## fluorine-terminated silicon (110) with one Si-F bond per top-layer atom, etch step (*Si)(*SiF)2SiF + NH3(g) → (*Si)(*SiF)2Si(NH2) + HF(g) (NH3 replacing F), 1.25 nm² cell
r²SCAN+rVV10 results
change in the cell's outward dipole (after the step, with any gaseous product gone, from the surface before the step): 0.21 e Å